DFT results

A Br-for-C substitution (Br_C) in 3C-SiC (charge state +3, free-carrier scattering neglected) was studied in r²SCAN + T-matrix and Boltzmann transport (remark: this method missed its lab check on dopants that give free carriers; the defect's scattering is probably a little low; may not be converged in the phonon mesh; rough, as it's largely extrapolated to long waves), where its kL (300 K, defect conc. 1e21 cm⁻³) equals 78.8 W/m-K.